Simulation summary

Within G0W0@ωB97X-D3(BJ)//ωB97X-D3(BJ), gaseous TiCp(NH2)3 (name: triamido(cyclopentadienyl)titanium) (remark: not checked against measurements) is found to have a vertical ionization energy from occupied level 13 (counted from the HOMO, degenerate levels as one) of 18.0 eV, a vertical ionization energy from occupied level 14 (counted from the HOMO, degenerate levels as one) of 22.5 eV, a vertical ionization energy from occupied level 15 (counted from the HOMO, degenerate levels as one) of 25.0 eV and a vertical ionization energy from occupied level 16 (counted from the HOMO, degenerate levels as one) of 27.0 eV.